Computed values

PET-OMat-S (machine-learned potential) predicts that Pt_Cu in L10 NiCu (space group P4/mmm) (1 in 16) has a substitutional energy of -0.45 eV.

PBE+U gives a (010)-oriented monoclinic ScCu3In2O6 surface (space group C2/m) (14.8 Å film) an EA of 3.55 eV.

DFT (LDA) predicts that a (110) film of Ni2ZnGa (about 8 Å thick, with Si for the outermost Ga) has a DOS within ~0.2 eV of EF of 0.578 states/eV per atom.

PET-OMat-S (machine-learned potential) gives monoclinic HfTiV2O8 (space group Pm) a V/N of 17.7 Å³ per atom.

PW91 gives a (11-20)-oriented α-sodium cobalt oxide surface (7.3 Å film) a WF of 3.41 eV.

HSEsol gives a (100) film of titanium dioxide (about 12 Å thick, with Se for the outermost O) a calculated VBM–CBM gap of 2.21 eV.

DFT (r2SCAN) predicts that monoclinic MgHfRe2Fe2 (space group Pm) has a net magnetization of 0.58 μB/atom.

PBE+D3(BJ) gives monoclinic BiSbSeTe2 (space group Pm) a ΔHf of -0.22 eV per atom.

BLYP predicts that a sheet of Mn2AsPS6 (remark: doubtful: it includes the strain energy of another functional's geometry) has a mixing energy relative to isostructural MnPS3 and MnAsS3 sheets of 16.25 meV/atom.

DFT (LDA) predicts that a sheet of Ge2Se3S (remark: doubtful) has a WF of 5.99 eV.

DFT-PBEsol gives a (010)-oriented monoclinic In5P2AsSb2 surface (space group Cm) (8.7 Å film) a VBM depth below vacuum of 4.89 eV.

DFT-PBEsol gives a (0001)-oriented hexagonal germanium dioxide surface (5.7 Å film) an average nearest-neighbor distance ⟨dNN⟩ of 1.701 Å, a vertical distance between the film's topmost and bottommost nuclei of 4.825 Å and a shortest interatomic distance of 1.632 Å.

DFT (r2SCAN) predicts that B_Si (site 1 of 4) in monoclinic Sn2Si4C5Ge (space group Cm) (1 in 12) has a DOS within ~0.4 eV of EF of 0.020 states/eV per atom.

DFT-PBEsol gives a (11-20)-oriented trigonal Zn3SeTe2 surface (space group P3m1) (6.3 Å film) a VBM depth below vacuum of 5.35 eV.

DFT (r2SCAN) gives a (10-10)-oriented wurtzite aluminum phosphide surface (13.4 Å film) a surface energy σ of 0.93 J/m².

DFT (r2SCAN) gives triclinic SrCaMg2O8 (space group P-1) a V/N of 11.5 Å³ per atom.

DFT (r2SCAN) predicts that a (110)-oriented cubic PaSO surface (space group F-43m) (10.5 Å film) (remark: doubtful: the cells may differ in a second way, such as a distortion that only some of them made, so their differences needn't come from the stated change) has a WF of 3.46 eV.

DFT-PBEsol predicts that the (11-20) surface of MoRu (space group P-6m2) (8.2 Å film) has a WF of 4.24 eV.

PBE+D3(BJ) predicts that a sheet of orthorhombic SrH4O3 (space group Pmc21) (1 layer) has a VBM depth below vacuum of 5.75 eV.

r2SCAN+D3(BJ)-ATM predicts that a neutral Na vacancy (11-fold site) in Na6S5O (space group P31m) (36-atom cell, from the pure elements) has an E_form of 2.51 eV.

DFT-PBE predicts that the (110) surface of CSi4 (space group C2/m) (9.5 Å film) has a surface energy σ of 1.01 J/m².

PET-OMat-S (machine-learned potential) gives Al_Sn in orthorhombic Mn2HgSn (space group Pmmm) (1 in 8) a substitutional energy of -0.62 eV.

AM05 gives orthorhombic Ti4Si3Ge (space group Fmmm) a DOS within ~0.4 eV of EF of 0.651 states/eV per atom.

DFT-PBE gives trigonal Sn3Ge2Si (space group P3m1) a DOS within ~0.4 eV of EF of 0.138 states/eV per atom.